Task: estimate the r²SCAN result for aluminum tetraoxycarbide (Al4CO4) (No. 36) (+0.75% axial strain in the [001] direction).
Answer: energy relative to the unstrained cell 0.359 meV/atom and uniaxial stress, positive in tension 1.247 GPa

Task: estimate the vdW-DF3-opt2 result for Cs4TlI4Cl (No. 79).
Answer: theoretical smallest direct gap 3.627 eV

Task: estimate the HSE result for MgLa2TiO6 (C2/m) (+2.4% uniaxial strain along [001], other dimensions held).
Answer: theoretical smallest direct gap 4.887 eV

Task: estimate the HSE result for W6PtAl (No. 200) (in the Nb6PtAl lattice).
Answer: density of states within about 0.2 eV of the Fermi level 0.282 states/eV per atom

Q: What does rMS-RPBEl give for TiIrCu2 (No. 123)?
A: The theoretical band gap is 0.00 eV.

Q: What does DFT-LDA give for Cs2ZnF5 (P4/mmm) (+1% biaxial strain in the (001) plane)?
A: The energy relative to the unstrained cell is 0.472 meV/atom and the mean in-plane stress, positive in tension is 0.386 GPa.

Q: What does DFT-LDA give for Y2VIr3 (No. 166)?
A: The density of states within about 0.2 eV of the Fermi level is 0.595 states/eV per atom.

Q: What does HSE06+D3 give for BSH (No. 11)?
A: The theoretical band gap is 4.24 eV.

Q: What does PET-OMAD-S+D3(BJ) (machine-learned potential) give for SnCd4SeTe4 (No. 160)?
A: The energy of formation is -0.22 eV/atom.

Q: What does r2SCAN+rVV10 give for w-BN (P63mc)?
A: The lowest optical phonon at the zone centre (negative if imaginary) is 486.0 cm⁻¹, the mean lattice thermal conductivity at 300 K is 666.2 W/(m K), the lattice thermal conductivity across the c axis at 300 K is 681.9 W/(m K), the lattice thermal conductivity along the c axis at 300 K is 634.9 W/(m K) and the mean lattice thermal conductivity at 300 K with a single isotope of each element is 1306 W/(m K).
Experiment gives BN (cubic, F-43m) a thermal conductivity of 6 W/(cm K) (polycrystal). Experiment gives BN (h-BN, P63/mmc) a thermal conductivity of 602 W/(m K) (in the basal plane, 298 K, trilayer, uncertainty 247). Experiment gives BN (hexagonal (α-BN), P63/mmc) a thermal conductivity of 2.9 W/(m K) (along c).

Task: estimate the HSE result for BaSbO3 (No. 12) (remark: doubtful).
Answer: hole mass (harmonic mean over directions) 0.600 m_e

Task: estimate the HSE result for AgInSn2 (No. 123) (strained +4.5% in shear between [100] and [001]).
Answer: theoretical band gap 0.00 eV